First-principles data

compound, case, theory, remark, result
the reaction cyclo[CH2CH2CHCHCH]* → CpH* + H* on Ru(0001), -, rev-vdW-DF2, not checked against measurements, reaction energy with each species adsorbed separately -0.49 eV
clean Mo(110) surface, "reaction MoO2Cl2 → MoO2Cl* + Cl* at a full inhibitor layer of ethanethiol (bound by EtSH → C2H5S* + ½ H2; 5.9 per nm²), less one molecule per cell,, 1.54 nm² cell", r2SCAN+rVV10, not checked against measurements, "reaction energy to the adsorbed products, relative to the separated reactants -3.74 eV"